DFT results

HSE06 predicts that Bi substituting for Te (3-fold site) in Ge2 Se3 Sn2 Te1 (Pm, #6) (1 in 4) (remark: doubtful: it includes the strain energy of another functional's geometry) has a substitution energy of 1.5 eV.